Computed values

1. Pd9Nb2Y (I4/mmm), neutral palladium vacancy (V_Pd) (site 4 of 4), 24-atom cell, from the pure elements: AM05 (remark: doubtful: it includes the strain energy of another functional's geometry) energy of formation 2.41 eV
2. Cu3PS4 (P-43m), neutral phosphorus vacancy (V_P), 32-atom cell, from the pure elements: HSE06 (remark: doubtful: it includes the strain energy of another functional's geometry) energy of formation 5.44 eV
3. NbTi4CN4 (I4/mmm), neutral titanium antisite on the niobium site (Ti_Nb), 50-atom cell, from the pure elements: MACE-MPA-0 (machine-learned potential) energy of formation -0.93 eV
4. FeOsBaO6 (P312), neutral oxygen self-interstitial (O_i), 27-atom cell, from the pure elements: r2SCAN+rVV10 (remark: doubtful: it includes the strain energy of another functional's geometry) energy of formation 0.93 eV
5. ZnMgSiO4 (Pmc21), neutral silicon vacancy (V_Si), 28-atom cell, from the pure elements: PET-OMat-S+D3(BJ) (machine-learned potential) energy of formation 13.03 eV
6. GeSb2Te4 (Pbam), neutral tellurium self-interstitial (Te_i), 28-atom cell, from the pure elements: rev-vdW-DF2 energy of formation 0.29 eV
7. HgLi2HF6 (C2/m), neutral lithium vacancy (V_Li), 30-atom cell, from the pure elements: LDA (remark: doubtful: it includes the strain energy of another functional's geometry) energy of formation 7.03 eV
8. WMo3S4Se4 (Pmm2), neutral Se vacancy (next to 2 Mo and 1 W), 24-atom cell, from the pure elements: SevenNet-0 (machine-learned potential) (remark: doubtful: it includes the strain energy of another functional's geometry) energy of formation 2.48 eV